## Sc2Ti2CBi2 [I4/mmm], (001) surface, 22.3 Å film
mBEEF results
WF: 3.23 eV

## D022 VPd3(100) surface, 5.7-Å-thick slab
v2-sregTM results
remark: not the ground state
WF: 4.63 eV

## Hf2TaS4Se2 [#12], ultrathin sheet, 2-layer
r²SCAN+SOC results
WF: 5.20 eV

## Sc2PdSi2(100) surface [#127], 12.6-Å-thick slab
r²SCAN+D3(BJ) results
WF: 3.63 eV